Calculated properties

PBEsol gives Ag2Ga2SSe3 (P1) a mean density of states in a window of roughly ±0.4 eV centred on EF of 0.161 states/eV per atom.

PBEsol+D3(BJ) predicts that Ag4In2B2PSe7 (P1) (mid pair) (remark: doubtful: it includes the strain energy of another functional's geometry) has an energy change ΔE on forming the pair from isolated defects of -0.153 eV.

When PbS (Fm-3m) is measured, the ionisation energy is 5 eV (photoemission threshold). HSE06 predicts that PbS(11-20) surface (P6_3/mmc) (film 4.1 angstroms in thickness) has an ionization energy of 5.22 eV.

PBEsol predicts that HfTa2Nb2(10-11) surface (R-3m) (film 11.7 angstroms in thickness) has a surface formation energy of 2.70 J/m².

LDA gives V_Cl^{0} in Pd2OCl2 (I4_1/amd) (30-atom host supercell, chemical potentials taken from the elemental phases) (remark: doubtful: it includes the strain energy of another functional's geometry) a defect formation enthalpy ΔHf of 3.05 eV.

HISS predicts that a nanosheet of Sc2O2ClBr (Pmm2) (2 monolayers) has a computed VBM–CBM gap of 5.48 eV.

r2SCAN+SOC gives LaPtAlSi2(100) surface (I4mm) (film 10.9 angstroms in thickness) a mean density of states in a window of roughly ±0.2 eV centred on EF of 0.345 states/eV per atom.

PBEsol gives a neutral Cu vacancy (site 1 of 2) in AgCu4F8 (C2/m) (26-atom cell, from the pure elements) (remark: doubtful) a defect formation enthalpy ΔHf of 0.63 eV.